First-principles data

formula; symmetry; system; functional; result
CdSn2Se2Te; Fmmm, orthorhombic; -; BEEF-vdW; D(E) averaged from about 0.4 eV below to about 0.4 eV above EF 0.214 states/eV per atom
NbSnTeS2Se; Cm, monoclinic; -; r²SCAN; D(E) averaged from about 0.4 eV below to about 0.4 eV above EF 0.362 states/eV per atom
L12 CrPd3; Pm-3m; +1.6% biaxial strain in the (001) plane, other dimensions held; r²SCAN+rVV10; "D(E) averaged from about 0.4 eV below to about 0.4 eV above EF 1.117 states/eV per atom; highest spin magnetic moment among all atomic sites 3.595 Bohr magnetons; E_strained − E_unstrained 8.442 meV atom⁻¹; direction-averaged in-plane stress σip (positive for tension) 5.440 GPa"
Nb7Ni6 μ phase; -; +2% strain along [1-100], no Poisson relaxation; r²SCAN; "D(E) averaged from about 0.4 eV below to about 0.4 eV above EF 1.019 states/eV per atom; E_strained − E_unstrained 5.396 meV atom⁻¹; uniaxial stress σ (positive in tension) 6.507 GPa"
V11Mn; Immm, orthorhombic; -; LDA; D(E) averaged from about 0.4 eV below to about 0.4 eV above EF 1.450 states/eV per atom
Ta2MoWSi2C6; Cm, monoclinic; +2.4% biaxial strain in (001), no Poisson relaxation; HSE06; "D(E) averaged from about 0.4 eV below to about 0.4 eV above EF 0.274 states/eV per atom; E_strained − E_unstrained 23.39 meV atom⁻¹; direction-averaged in-plane stress σip (positive for tension) 12.03 GPa"
Fe5Co4Si3; Imm2, orthorhombic; -; HSE06; "D(E) averaged from about 0.4 eV below to about 0.4 eV above EF 0.163 states/eV per atom; spin polarization ratio near the Fermi energy 43.42 %; highest spin magnetic moment among all atomic sites 3.241 Bohr magnetons"
Y4IrTe3; Cmmm, orthorhombic; Cmmm-type ordering; optB88-vdW; D(E) averaged from about 0.4 eV below to about 0.4 eV above EF 0.644 states/eV per atom
Ag2ZnAsSeS3; P1; -; r²SCAN; D(E) averaged from about 0.4 eV below to about 0.4 eV above EF 0.292 states/eV per atom
Pb2TeSe; Ima2; on the lattice of In2TeSe; GGA-PBEsol; D(E) averaged from about 0.4 eV below to about 0.4 eV above EF 0.354 states/eV per atom
TaNbS4; P-3m1; +1% biaxial strain in the (0001) plane; r²SCAN; D(E) averaged from about 0.4 eV below to about 0.4 eV above EF 0.665 states/eV per atom
TaCr2Mo8; C2/m, monoclinic; with the lattice vectors of TaW2Mo8; r²SCAN; D(E) averaged from about 0.4 eV below to about 0.4 eV above EF 0.614 states/eV per atom
SrScS2; Imma; C2/m order; MS2; D(E) averaged from about 0.4 eV below to about 0.4 eV above EF 0.416 states/eV per atom
ScNbMnFe; P4/nmm, tetragonal; -; r²SCAN; "D(E) averaged from about 0.4 eV below to about 0.4 eV above EF 1.010 states/eV per atom; spin polarization ratio near the Fermi energy -40.22 %; highest spin magnetic moment among all atomic sites 1.832 Bohr magnetons"
Si6CSn4Ge; P1, triclinic; under 4 GPa; GGA-PBEsol; D(E) averaged from about 0.4 eV below to about 0.4 eV above EF 0.109 states/eV per atom
Mo2ReSnS8; Pm; -; r²SCAN; D(E) averaged from about 0.4 eV below to about 0.4 eV above EF 0.272 states/eV per atom